Simulation summary

Formula & Space group & System & Method & Result \\
\hline
cubic TiV$_{2}$Mo & #225 & - & LDA & electronic DOS in a window of about ±0.2 eV centered on the Fermi energy 1.802 states/eV per atom; mean carrier speed at the Fermi energy 3.586 10⁵ m/s \\
La4Zn2In & R-3m & (0001) surface, 8.4 Å film & r²SCAN+SOC & electronic DOS in a window of about ±0.2 eV centered on the Fermi energy 1.422 states/eV per atom \\